Calculated properties

With vdW-DF, we obtain for a neutral vacancy on the oxygen sublattice (12-fold site) in LaO3Y (P3m1, no. 156) (30-atom supercell) a calculated widest band gap in the vicinity of the Fermi level of 2.782 eV and a calculated energy of the lowest unoccupied state relative to the highest occupied state of 0.977 eV. Calculations on the (100) surface plane of AlGa2P3 (I-4m2, no. 119) (slab thickness = 7.7 Å) with HSE06@PBE yield a calculated bandgap of 2.00 eV. Calculations on MoTaW (Amm2, no. 38) with DFT-PBEsol yield a volume per atom of 16.1 Å3/atom. With DFT-PBE, we obtain for the (100) surface plane of CoCuV (I4mm, no. 107) (slab thickness = 6.0 Å) a mean nearest-neighbour distance of 2.351 Å, a z_max − z_min of the slab's atomic positions of 4.674 Å and a minimum distance between any two atoms of 2.276 Å. With DFT-PBEsol, we obtain for the (110) surface plane of L10 FeNi (P4/mmm, no. 123) (slab thickness = 5.3 Å) a magnetic moment of 1.75 Bohr magnetons per atom. With PET-OMAD-S (machine-learned potential), we obtain for Sc4InN5 (C2/m) a lowest optical-branch frequency at the BZ center (negative for an imaginary mode) of 129.9 cm⁻¹. With DFT-r2SCAN, we obtain for a 2D sheet of GaSb3Se4Te2 (remark: doubtful) an IP of 5.06 eV. With DFT-PBEsol, we obtain for the (0001) surface plane of GeMgO3 ilmenite (slab thickness = 9.2 Å) an IP of 5.85 eV. With PBE+D3(BJ), we obtain for a neutral vacancy on the oxygen sublattice in romarchite (OSn) (biaxially strained by +0.5% in the (001) plane, cell of 32 atoms) an average DOS within approximately ±0.4 eV of the Fermi level of 0.054 states/eV per atom. Calculations on a neutral native vanadium interstitial in tetragonal scheelite BiO4V (I41/a, no. 88) (24-atom supercell, elemental reference states) with DFT (LDA) (remark: doubtful: it includes the strain energy of another functional's geometry) yield a ΔEf of 0.11 eV. With DFT-PBE, we obtain for the (100) surface plane of La2Na2OSb2 (Imm2, no. 44) (slab thickness = 7.0 Å) a surface energy of 0.58 J/m². With HSE06@PBE, we obtain for substitutional silver on the lithium site in AlH6LiNa2 (Fm-3m, no. 225) (1/4 substitution) a calculated widest band gap in the vicinity of the Fermi level of 2.251 eV and a calculated energy of the lowest unoccupied state relative to the highest occupied state of 2.251 eV. With DFT-PBEsol, we obtain for Cu2Ga2SSe3 (I4/mmm, no. 139) (remark: doubtful: the cell and its end members may not have kept one structure) a mixing enthalpy with respect to P4/mmm CuGaSe2 and P4/mmm CuGaS2 of 3.073 meV/atom. With DFT-r2SCAN, we obtain for a neutral vacancy on the boron sublattice in B6Sr (Pm-3m, no. 221) (56-atom supercell) (remark: doubtful: the moment doesn't fit the electron count, so bands are partly filled on this k-mesh) a total spin moment ms of the cell of 1.294 Bohr magnetons and a maximum local spin moment of 0.276 Bohr magnetons. With DFT-PBE, we obtain for the (110) surface plane of ILi (Fm-3m, no. 225) (slab thickness = 8.5 Å) a mean nearest-neighbour distance of 2.753 Å, a z_max − z_min of the slab's atomic positions of 6.783 Å and a minimum distance between any two atoms of 2.725 Å. With DFT (LDA), we obtain for the (001) surface plane of AgAsFe (P4/nmm, no. 129) (slab thickness = 6.1 Å) (remark: doubtful) an average DOS within approximately ±0.2 eV of the Fermi level of 0.528 states/eV per atom. Calculations on quartz (O2Si) (P3121, no. 152) with PBE+D3 yield an E_f of -2.67 eV atom⁻¹. In experiments on it, the formation enthalpy is -910.94 kJ/mol (alpha, 298 K). Calculations on a neutral native lead interstitial in Ge6PbSi4Sn (Pm, no. 6) (24-atom supercell, elemental reference states) with DFT-PBE yield a ΔEf of 3.22 eV. With DFT-PBE, we obtain for a neutral native carbon interstitial in C2SiSn (P3m1, no. 156) (36-atom supercell) a largest displacement of a host atom of 0.725 Å. With r2SCAN+D3(BJ), we obtain for the (110) surface plane of GeSe2 (I-42d, no. 122) (slab thickness = 12.9 Å) a calculated bandgap of 1.71 eV. Experimentally, bulk GeSe2 (amorphous, glass) has an optical gap of 2.24 eV (approximate). With DFT-PBE, we obtain for the (10-11) surface plane of CoRh (R-3m, no. 166) (slab thickness = 9.0 Å) (remark: doubtful: it includes the strain energy of another functional's geometry) a surface energy of 2.35 J/m². With DFT (LDA), we obtain for the (010) surface plane of AgAuPt2 (C2/m, no. 12) (slab thickness = 5.6 Å) a work function φ of 5.28 eV. Calculations on the (11-20) surface plane of Cd4HgSSe4 (R3m, no. 160) (slab thickness = 4.3 Å) with DFT-PBE yield an electron affinity (EA) of 3.69 eV. With DFT (LDA), we obtain for the (11-20) surface of NiCuAl3 (P-3m1) (4.1 Å film) a work function φ of 4.70 eV.